Computed values

Within HSE06@PBE, Hf2Zr2S3Se5 (space group P3m1, #156) (biaxially strained by +1% in the (0001) plane) is found to have a calculated smallest direct gap of 1.981 eV.
Within LDA, Te2As2S (space group C2/m) (+1.2% biaxial strain in the (100) plane) is found to have a V/N of 25.0 Å^3/atom.
Within PBE, tetragonal molybdenum dioxide (at 5 GPa, starting from the rutile structure) is found to have a magnetic moment per atom of 0.66 μB per atom.
Within PBEsol, SnZnSe2 (space group P3m1, #156) is found to have a crystal density of 4.966 g/cm^3, a mean nearest-neighbour (NN) spacing of 2.539 Å, an a of 3.972 Å, a unit-cell edge length c of 8.371 Å and an avg. NN distance at the Sn site (4 neighbors) of 2.957 Å.
AuCu6 (space group R-3m, #166) (-1% strain applied along the [0001] axis) was studied in GFN1-xTB (tight binding), where its V/N equals 14.9 Å^3/atom.
Hf5InN6 (space group C2/m, #12) was studied in MACE-MPA-0 (machine-learned potential), where its shear modulus (VRH average) equals 98.20 GPa, its E_Hill equals 260.4 GPa, its Hill-averaged Poisson ratio equals 0.326, its polycrystalline longitudinal sound velocity equals 5.468 km s⁻¹, its aggregate shear-wave velocity VS equals 2.777 km s⁻¹ and its elastic Debye temperature θD equals 406.3 K.
InAlN2 (space group P3m1, #156) was studied in PBE (remark: doubtful: it includes the strain energy of another functional's geometry), where its ΔHf equals -0.50 eV per atom.
Within PBE, orthorhombic barium metaplumbate is found to have a ΔHf of -1.72 eV per atom.